First-principles data

Ba8Sr7Hg(O2)16 (space group P1)
functional: DFT-r2SCAN
E_f: -1.94 eV atom⁻¹